Simulation summary

At the RPBE//rev-vdW-DF2 level, the reaction Ni(dmap)2* → Ni(dmap)* + dmap* on Al-terminated Ni2Al3(10-11) (dmap: 1-dimethylamino-2-propoxide) (remark: this method puts whole depositions too far uphill) shows a Δ$_r$E for separately adsorbed species of -1.13 eV.

According to rev-vdW-DF2, the reaction Co(tmeda)Cl2* + SiCl3* → Co(tmeda)Cl* + SiCl4* on Co/Si-terminated CoSi2(110) (tmeda: tetramethylethylenediamine) (remark: this method puts whole depositions too far uphill) has a Δ$_r$E for separately adsorbed species of 0.34 eV.

At the RPBE//r²SCAN+rVV10 level, the reaction I* + H* → HI(g) (recombinative desorption) at two neighbouring top atoms (Ge-I and Ge-H) on H-covered Si(111) surface, apart from the reacting sites (1.15 nm² slab cell) (remark: not checked against measurements) shows a ΔE$_{rxn}$ (separated products) of 2.22 eV.

According to RPBE//rev-vdW-DF2, the reaction acac* + CH3CH2OH* → Hacac* + CH3CH2O* on Pt(111) (Hacac: acetylacetone (enol), acac: acetylacetonate) (remark: not checked against measurements) has a Δ$_r$E for separately adsorbed species of 0.50 eV.

At the RPBE//rev-vdW-DF2 level, the reaction AlH(CH3)2* → AlH(CH3)* + CH3* on Al-terminated RuAl(100) precovered with 2.5 acac per nm² (1.61 nm² cell, acac: acetylacetonate) (remark: this method puts whole depositions too far uphill) shows a Δ$_r$E for separately adsorbed species of -0.69 eV.

According to rev-vdW-DF2, the reaction C2H6* → 2 CH3* on Ir(100) (remark: not checked against measurements) has a Δ$_r$E for separately adsorbed species of -0.23 eV.

According to r²SCAN+rVV10, the etch step HCl(g) → Cl (on 2 La) + H (on 1 O), with the surface's La-O formed (HCl splitting its H-Cl bond, starting over La and O) on bare hexagonal La2O3(0001) (1.20 nm² cell) (remark: not checked against measurements) has an energy of the product state with respect to the non-interacting reactants of -1.95 eV.

At the HSE06-D3(BJ)//r²SCAN+rVV10 with a ωB97M-V cluster correction level, the etch step (*Si)SiI3 + I(g) → *Si• + SiI4(g) (I• breaking the last Si-Si back bond; once the site has reacted with 2 HI) on Si(111), with one H on each top Si atom (1.15 nm² cell) (remark: not checked against measurements; other bonds change too; without the halogen atom's spin-orbit coupling) shows a reaction energy from the separated reactants to the separated products of -1.08 eV.